{"formula": "BaAg2SiSTe3", "sg": "P1, triclinic", "xc": "rSCAN", "remark": "doubtful: it includes the strain energy of another functional's geometry", "E_form [eV atom⁻¹]": -0.71}
{"formula": "SnGe", "sg": "R3m", "case": "Sb substituting for Sn (site 1 of 4), 1 in 16", "xc": "PET-OMat-S (machine-learned potential)", "energy of substitution [eV]": 0.29}
{"formula": "BaSnNb2O8", "sg": "C2/m, monoclinic", "xc": "r²SCAN+SOC", "calculated band gap [eV]": 4.83}
{"formula": "KMgCuS2", "sg": "P-1, triclinic", "case": "Bi_S defect, on 1 of 12 sublattice sites", "xc": "r²SCAN+D3(BJ)", "total magnetization of the cell [μB]": 1, "largest single-site spin moment (m_max) [μB]": 0.175}
{"formula": "hafnium digermanide", "sg": "P3212, trigonal", "case": "Sc_Hf defect, on 1 of 9 sublattice sites", "xc": "HSE06", "energy of substitution [eV]": 0.17}
{"formula": "Zr5Pb3Sb", "sg": "P63/mcm, hexagonal", "case": "Zr_Pb⁰ defect, 36 atoms per supercell", "xc": "rev-vdW-DF2", "DOS within ~0.4 eV of E_F [states/eV per atom]": 0.631}
{"formula": "SnGe11", "sg": "R3, rhombohedral", "case": "Ge_Sn⁰ defect, 48 atoms per supercell", "xc": "r2SCAN", "DOS within ~0.4 eV of E_F [states/eV per atom]": 0.037}
{"formula": "Hf2TiSiO8", "sg": "I-4m2, tetragonal", "case": "Bi_Ti defect, on 1 of 4 sublattice sites", "xc": "MS1", "total magnetization of the cell [μB]": 1, "largest single-site spin moment (m_max) [μB]": 0.328}